r2SCAN run on GaIrNiSc (I-4m2) finished: unscreened plasma frequency = 4.98 eV, rms electron group velocity at E_F = 6.73 ×10⁵ m/s, λ × ρ_0 = 13.9 ×10⁻¹⁶ Ω m², smallest intraband plasma frequency = 2.61 eV, largest intraband plasma frequency = 7.79 eV, figure of merit ρλ along the optimal transport axis = 5.87 ×10⁻¹⁶ Ω m²